DFT results

Calculations on CaZrIrO6 (P-31c) with r2SCAN meta-GGA yield a m_e* (∥ ab) of 4.8 mₑ and an effective electron mass in the c direction of 7.3 mₑ.
Calculations on KNa₄BiO₅ (C2/m, No. 12) with r2SCAN meta-GGA yield an electron effective mass m_e* at 17° from the (001) normal of 0.39 mₑ, a m_e*[010] of 0.47 mₑ and an electron effective mass m_e* at 17° from a of 0.50 mₑ.